DFT results

Formula & Symmetry & System & Theory & Remark & Result \\
\hline
V2CoAl & I4/mmm & - & r2SCAN & - & electronic density of states near the Fermi level (within about 0.4 eV) 0.758 states/eV per atom; spin polarisation of the electronic states near the Fermi level -1.17 %; largest local magnetic moment (spin contribution) 0.974 Bohr magnetons \\
HfWN2 & P-6 & substitutional Mo on the W site (MoW) (3-fold site), 16.7% Mo-doped & LAK & - & electronic density of states near the Fermi level (within about 0.4 eV) 0.142 states/eV per atom \\
WAl12 & Im-3 & substitutional Be on the Al site (BeAl), 2.08% Be-doped & PBEsol & doubtful & electronic density of states near the Fermi level (within about 0.4 eV) 0.349 states/eV per atom \\
CrB2 & P6_3/mmc & neutral Cr antisite on the B site (CrB) (site 2 of 3), 48-site supercell & HSE06 & - & electronic density of states near the Fermi level (within about 0.4 eV) 0.248 states/eV per atom \\
Zr3PdCu2Al3 & P-62m & substitutional Ag on the Cu site (AgCu), 1-in-12 replacement & r2SCAN & - & electronic density of states near the Fermi level (within about 0.4 eV) 0.506 states/eV per atom \\
HfTi3C2N2 & P4/mmm & - & MS2 & - & electronic density of states near the Fermi level (within about 0.4 eV) 0.299 states/eV per atom \\
MoSi2-type Ti2Pd & - & - & HISS & - & electronic density of states near the Fermi level (within about 0.4 eV) 0.486 states/eV per atom \\
Nb2Mo2S3Se5 & P3m1 & substitutional Te on the Se site (TeSe) (site 2 of 5), 1-in-15 replacement & LDA & - & electronic density of states near the Fermi level (within about 0.4 eV) 0.423 states/eV per atom \\
PtAu3 & Pmm2 & - & vdW-DF-C09 & - & electronic density of states near the Fermi level (within about 0.4 eV) 0.444 states/eV per atom \\
Cu2Te & C2/m & substitutional Bi on the Te site (BiTe), 1-in-8 replacement & r2SCAN+D3(BJ) & - & electronic density of states near the Fermi level (within about 0.4 eV) 0.251 states/eV per atom \\
ZrPdTe4 & P-3m1 & substitutional Hf on the Zr site (HfZr), 1-in-4 replacement & optB88-vdW & - & electronic density of states near the Fermi level (within about 0.4 eV) 0.444 states/eV per atom \\
L12 FePd3 & Pm-3m & substitutional Ir on the Fe site (IrFe), 1-in-8 replacement & PBEsol & - & electronic density of states near the Fermi level (within about 0.4 eV) 1.066 states/eV per atom; spin polarisation of the electronic states near the Fermi level -40.15 %; largest local magnetic moment (spin contribution) 3.362 Bohr magnetons \\
Pd3Cd & Pm-3m & - & PBEsol & - & electronic density of states near the Fermi level (within about 0.4 eV) 0.873 states/eV per atom \\
Mg3Pd & P63cm & neutral O interstitial, 24-atom cell & HSE06 & - & electronic density of states near the Fermi level (within about 0.4 eV) 0.330 states/eV per atom \\
La3Sn4Bi & I4/mcm & - & HSE12s & - & electronic density of states near the Fermi level (within about 0.4 eV) 0.473 states/eV per atom \\
MgNi2P2 & I4/mmm & substitutional Pt on the Ni site (PtNi), 1-in-10 replacement & HSE06 & - & electronic density of states near the Fermi level (within about 0.4 eV) 0.297 states/eV per atom \\